Simulation summary

According to HSE06, In4N2PAs [P3m1] (remark: doubtful: it includes the strain energy of another functional's geometry) has a formation energy of 0.08 eV/atom.
According to vdW-DF2, Ga2Al5Sb7 [R3m] (remark: doubtful: it includes the strain energy of another functional's geometry) has a formation energy of -0.26 eV/atom.